crystal	case	theory	remark	Na 1s BE shift referenced to the sodium-on-magnesium defect with charge -1 [eV]
periclase (magnesium monoxide)	pair made of Mg-site Na and a missing O atom, charge +1, atom: Na with 5 O at 2.17 to 2.21 Å, part of the defect	HSE06 ΔSCF on r²SCAN geometries	such values missed their lab check, which had only other elements	1.53